First-principles data

Crystal	Symmetry	Theory	Result
L12 ScRh3	-	phonons alone in r²SCAN, at 300 K	electronic mean free path ℓ at room temperature from r²SCAN, with any spin–orbit coupling correction included 6.6 nm; phonon-limited electrical resistivity at room temperature (r2SCAN, including any spin-orbit correction) 14.06 μΩ·cm
hexagonal Ba3Ga2Al3	P63/mmc	phonons alone in r²SCAN, at 300 K	electronic mean free path ℓ at room temperature from r²SCAN, with any spin–orbit coupling correction included 3.6 nm; phonon-limited electrical resistivity at room temperature (r2SCAN, including any spin-orbit correction) 95.67 μΩ·cm
YZnGe	P63/mmc	phonons alone in r²SCAN, at 300 K	electronic mean free path ℓ at room temperature from r²SCAN, with any spin–orbit coupling correction included 12.9 nm; phonon contribution to the electrical resistivity at room temperature 31.01 μΩ·cm
HfGe2	P6222	the Boltzmann equation for a metal (on r²SCAN's electron-phonon coupling, with PBEsol's spin-orbit correction)	electronic mean free path ℓ at room temperature from r²SCAN, with any spin–orbit coupling correction included 7.4 nm; phonon-limited electrical resistivity at room temperature (r2SCAN, including any spin-orbit correction) 19.57 μΩ·cm; electrical resistivity of a square nanowire 8 nm wide at room temperature (r2SCAN, with any SOC correction) 33.0 μΩ·cm; electron Drude lifetime τD at room temperature from r2SCAN, with spin–orbit correction if any 9.1 fs; ratio of worst-direction to best-direction resistivity in r2SCAN, after any SOC correction 1.13; ρph(300 K) along the best-conducting direction (r2SCAN, SOC-corrected where applicable) 18.84 μΩ·cm
tetragonal In4SbTe3	I4/mmm	the Boltzmann equation for a metal (on r²SCAN's electron-phonon coupling, with PBEsol's spin-orbit correction)	electronic mean free path ℓ at room temperature from r²SCAN, with any spin–orbit coupling correction included 8.2 nm; phonon-limited electrical resistivity at room temperature (r2SCAN, including any spin-orbit correction) 19.35 μΩ·cm; electrical resistivity of a square nanowire 8 nm wide at room temperature (r2SCAN, with any SOC correction) 29.8 μΩ·cm; electron Drude lifetime τD at room temperature from r2SCAN, with spin–orbit correction if any 7.0 fs; ratio of worst-direction to best-direction resistivity in r2SCAN, after any SOC correction 1.07; ρph(300 K) along the best-conducting direction (r2SCAN, SOC-corrected where applicable) 18.92 μΩ·cm
hexagonal Y4InN3	P63/mmc	phonons alone in r²SCAN, at 300 K	electronic mean free path ℓ at room temperature from r²SCAN, with any spin–orbit coupling correction included 9.7 nm; phonon contribution to the electrical resistivity at room temperature 28.96 μΩ·cm
ScMgMo	P4/nmm	phonons alone in r²SCAN, at 300 K	electronic mean free path ℓ at room temperature from r²SCAN, with any spin–orbit coupling correction included 7.8 nm; phonon contribution to the electrical resistivity at room temperature 21.62 μΩ·cm
rhombohedral Sc2MgO	R-3m	phonons alone in r²SCAN, at 300 K	electronic mean free path ℓ at room temperature from r²SCAN, with any spin–orbit coupling correction included 4.6 nm; phonon-limited electrical resistivity at room temperature (r2SCAN, including any spin-orbit correction) 49.83 μΩ·cm
Li3Ir2In3	R3m	the Boltzmann equation for a metal (on r²SCAN's electron-phonon coupling, with PBEsol's spin-orbit correction)	electronic mean free path ℓ at room temperature from r²SCAN, with any spin–orbit coupling correction included 10.8 nm; phonon contribution to the electrical resistivity at room temperature 15.91 μΩ·cm; electrical resistivity of a square nanowire 8 nm wide at room temperature (r2SCAN, with any SOC correction) 26.8 μΩ·cm; electron Drude lifetime τD at room temperature from r2SCAN, with spin–orbit correction if any 13.4 fs; ratio of worst-direction to best-direction resistivity in r2SCAN, after any SOC correction 2.36; ρph(300 K) along the best-conducting direction (r2SCAN, SOC-corrected where applicable) 12.85 μΩ·cm
orthorhombic Sc3ZnC	Imma	phonons alone in r²SCAN, at 300 K	electronic mean free path ℓ at room temperature from r²SCAN, with any spin–orbit coupling correction included 1.6 nm; phonon contribution to the electrical resistivity at room temperature 182.86 μΩ·cm
trigonal Nb2CH	P3m1	phonons alone in r²SCAN, at 300 K	electronic mean free path ℓ at room temperature from r²SCAN, with any spin–orbit coupling correction included 11.1 nm; phonon-limited electrical resistivity at room temperature (r2SCAN, including any spin-orbit correction) 10.89 μΩ·cm
NaTl-type NaIn	-	phonons alone in r²SCAN, at 300 K	electronic mean free path ℓ at room temperature from r²SCAN, with any spin–orbit coupling correction included 19.7 nm; phonon-limited electrical resistivity at room temperature (r2SCAN, including any spin-orbit correction) 27.50 μΩ·cm
trigonal YRh3In2	P-3m1	phonons alone in r²SCAN, at 300 K	electronic mean free path ℓ at room temperature from r²SCAN, with any spin–orbit coupling correction included 18.3 nm; phonon contribution to the electrical resistivity at room temperature 17.66 μΩ·cm
tetragonal CuIn2Se4	I-4	phonons alone in r²SCAN, at 300 K	electronic mean free path ℓ at room temperature from r²SCAN, with any spin–orbit coupling correction included 4.3 nm; phonon-limited electrical resistivity at room temperature (r2SCAN, including any spin-orbit correction) 67.30 μΩ·cm
hexagonal Ti5GaSb3	P63/mcm	the Boltzmann equation for a metal (on r²SCAN's electron-phonon coupling, with PBEsol's spin-orbit correction)	electronic mean free path ℓ at room temperature from r²SCAN, with any spin–orbit coupling correction included 4.7 nm; phonon contribution to the electrical resistivity at room temperature 80.44 μΩ·cm; electrical resistivity of a square nanowire 8 nm wide at room temperature (r2SCAN, with any SOC correction) 100.4 μΩ·cm; electron Drude lifetime τD at room temperature from r2SCAN, with spin–orbit correction if any 18.0 fs; ratio of worst-direction to best-direction resistivity in r2SCAN, after any SOC correction 1.21; ρph(300 K) along the best-conducting direction (r2SCAN, SOC-corrected where applicable) 71.15 μΩ·cm
rhombohedral In3Se2	R-3m	phonons alone in r²SCAN, at 300 K	electronic mean free path ℓ at room temperature from r²SCAN, with any spin–orbit coupling correction included 7.3 nm; phonon-limited electrical resistivity at room temperature (r2SCAN, including any spin-orbit correction) 42.52 μΩ·cm
tetragonal TaNb2B2	P4/mbm	the Boltzmann equation for a metal (on r²SCAN's electron-phonon coupling, with PBEsol's spin-orbit correction)	electronic mean free path ℓ at room temperature from r²SCAN, with any spin–orbit coupling correction included 16.7 nm; phonon contribution to the electrical resistivity at room temperature 9.82 μΩ·cm; electrical resistivity of a square nanowire 8 nm wide at room temperature (r2SCAN, with any SOC correction) 19.4 μΩ·cm; electron Drude lifetime τD at room temperature from r2SCAN, with spin–orbit correction if any 24.4 fs; ratio of worst-direction to best-direction resistivity in r2SCAN, after any SOC correction 1.87; ρph(300 K) along the best-conducting direction (r2SCAN, SOC-corrected where applicable) 6.78 μΩ·cm
cubic Hf4N	Pm-3m	the Boltzmann equation for a metal (on r²SCAN's electron-phonon coupling, with PBEsol's spin-orbit correction)	electronic mean free path ℓ at room temperature from r²SCAN, with any spin–orbit coupling correction included 3.7 nm; phonon contribution to the electrical resistivity at room temperature 35.88 μΩ·cm; electrical resistivity of a square nanowire 8 nm wide at room temperature (r2SCAN, with any SOC correction) 46.6 μΩ·cm; electron Drude lifetime τD at room temperature from r2SCAN, with spin–orbit correction if any 8.8 fs; ratio of worst-direction to best-direction resistivity in r2SCAN, after any SOC correction 1.00; ρph(300 K) along the best-conducting direction (r2SCAN, SOC-corrected where applicable) 35.88 μΩ·cm
SmPdCd	P-62m	phonons alone in r²SCAN, at 300 K	electronic mean free path ℓ at room temperature from r²SCAN, with any spin–orbit coupling correction included 4.0 nm; phonon-limited electrical resistivity at room temperature (r2SCAN, including any spin-orbit correction) 52.32 μΩ·cm
cubic Os2NbGa	Fm-3m	the Boltzmann equation for a metal (on r²SCAN's electron-phonon coupling, with PBEsol's spin-orbit correction)	electronic mean free path ℓ at room temperature from r²SCAN, with any spin–orbit coupling correction included 26.0 nm; phonon-limited electrical resistivity at room temperature (r2SCAN, including any spin-orbit correction) 32.96 μΩ·cm; electrical resistivity of a square nanowire 8 nm wide at room temperature (r2SCAN, with any SOC correction) 131.3 μΩ·cm; electron Drude lifetime τD at room temperature from r2SCAN, with spin–orbit correction if any 50.2 fs; ratio of worst-direction to best-direction resistivity in r2SCAN, after any SOC correction 1.00; ρph(300 K) along the best-conducting direction (r2SCAN, SOC-corrected where applicable) 32.96 μΩ·cm
trigonal Sc3PtZn2	P-3m1	the Boltzmann equation for a metal (on r²SCAN's electron-phonon coupling, with PBEsol's spin-orbit correction)	electronic mean free path ℓ at room temperature from r²SCAN, with any spin–orbit coupling correction included 3.1 nm; phonon contribution to the electrical resistivity at room temperature 50.16 μΩ·cm; electrical resistivity of a square nanowire 8 nm wide at room temperature (r2SCAN, with any SOC correction) 61.8 μΩ·cm; electron Drude lifetime τD at room temperature from r2SCAN, with spin–orbit correction if any 6.6 fs; ratio of worst-direction to best-direction resistivity in r2SCAN, after any SOC correction 1.39; ρph(300 K) along the best-conducting direction (r2SCAN, SOC-corrected where applicable) 45.46 μΩ·cm
tetragonal Nb4CuSi	P4/mcc	phonons alone in r²SCAN, at 300 K	electronic mean free path ℓ at room temperature from r²SCAN, with any spin–orbit coupling correction included 2.2 nm; phonon-limited electrical resistivity at room temperature (r2SCAN, including any spin-orbit correction) 72.56 μΩ·cm
orthorhombic Ti4SiC2	Cmcm	phonons alone in r²SCAN, at 300 K	electronic mean free path ℓ at room temperature from r²SCAN, with any spin–orbit coupling correction included 5.7 nm; phonon contribution to the electrical resistivity at room temperature 30.49 μΩ·cm
monoclinic Na3CdIn	P21/m	phonons alone in r²SCAN, at 300 K	electronic mean free path ℓ at room temperature from r²SCAN, with any spin–orbit coupling correction included 9.1 nm; phonon contribution to the electrical resistivity at room temperature 26.80 μΩ·cm
tetragonal TiTaC2	P4/mmm	the Boltzmann equation for a metal (on r²SCAN's electron-phonon coupling, with PBEsol's spin-orbit correction)	electronic mean free path ℓ at room temperature from r²SCAN, with any spin–orbit coupling correction included 6.4 nm; phonon-limited electrical resistivity at room temperature (r2SCAN, including any spin-orbit correction) 15.41 μΩ·cm; electrical resistivity of a square nanowire 8 nm wide at room temperature (r2SCAN, with any SOC correction) 19.6 μΩ·cm; electron Drude lifetime τD at room temperature from r2SCAN, with spin–orbit correction if any 7.9 fs; electrical resistivity anisotropy ratio (max/min) 1.08; electron-phonon resistivity at room temperature along the direction of highest conductivity 14.61 μΩ·cm
cubic NiRhBe2	Fm-3m	phonons alone in r²SCAN, at 300 K	electronic mean free path ℓ at room temperature from r²SCAN, with any spin–orbit coupling correction included 25.8 nm; phonon-limited electrical resistivity at room temperature (r2SCAN, including any spin-orbit correction) 3.80 μΩ·cm
cubic Laves phase HfNi2	-	the Boltzmann equation for a metal (on r²SCAN's electron-phonon coupling, with PBEsol's spin-orbit correction)	electronic mean free path ℓ at room temperature from r²SCAN, with any spin–orbit coupling correction included 3.4 nm; phonon contribution to the electrical resistivity at room temperature 59.26 μΩ·cm; electrical resistivity of a square nanowire 8 nm wide at room temperature (r2SCAN, with any SOC correction) 72.4 μΩ·cm; electron Drude lifetime τD at room temperature from r2SCAN, with spin–orbit correction if any 9.3 fs; ratio of worst-direction to best-direction resistivity in r2SCAN, after any SOC correction 1.00; ρph(300 K) along the best-conducting direction (r2SCAN, SOC-corrected where applicable) 59.26 μΩ·cm
tetragonal Y3Ge2	P4/mbm	phonons alone in r²SCAN, at 300 K	electronic mean free path ℓ at room temperature from r²SCAN, with any spin–orbit coupling correction included 2.0 nm; phonon-limited electrical resistivity at room temperature (r2SCAN, including any spin-orbit correction) 132.05 μΩ·cm
Sc2AlSi2	P4/mbm	phonons alone in r²SCAN, at 300 K	electronic mean free path ℓ at room temperature from r²SCAN, with any spin–orbit coupling correction included 9.0 nm; phonon contribution to the electrical resistivity at room temperature 26.76 μΩ·cm
Sc3Te4	R3m	the Boltzmann equation for a metal (on r²SCAN's electron-phonon coupling, with PBEsol's spin-orbit correction)	electronic mean free path ℓ at room temperature from r²SCAN, with any spin–orbit coupling correction included 3.7 nm; phonon-limited electrical resistivity at room temperature (r2SCAN, including any spin-orbit correction) 118.91 μΩ·cm; electrical resistivity of a square nanowire 8 nm wide at room temperature (r2SCAN, with any SOC correction) 99.4 μΩ·cm; electron Drude lifetime τD at room temperature from r2SCAN, with spin–orbit correction if any 9.8 fs; electrical resistivity anisotropy ratio (max/min) 205.09; electron-phonon resistivity at room temperature along the direction of highest conductivity 79.47 μΩ·cm
orthorhombic Ta4W3Ru	Pmmm	the Boltzmann equation for a metal (on r²SCAN's electron-phonon coupling, with PBEsol's spin-orbit correction)	electronic mean free path ℓ at room temperature from r²SCAN, with any spin–orbit coupling correction included 16.9 nm; phonon-limited electrical resistivity at room temperature (r2SCAN, including any spin-orbit correction) 8.04 μΩ·cm; electrical resistivity of a square nanowire 8 nm wide at room temperature (r2SCAN, with any SOC correction) 20.6 μΩ·cm; Drude scattering time τ at room temperature 20.8 fs; ratio of worst-direction to best-direction resistivity in r2SCAN, after any SOC correction 1.29; ρph(300 K) along the best-conducting direction (r2SCAN, SOC-corrected where applicable) 7.05 μΩ·cm
trigonal Zr6N	P-31m	phonons alone in r²SCAN, at 300 K	electronic mean free path ℓ at room temperature from r²SCAN, with any spin–orbit coupling correction included 3.5 nm; phonon contribution to the electrical resistivity at room temperature 89.82 μΩ·cm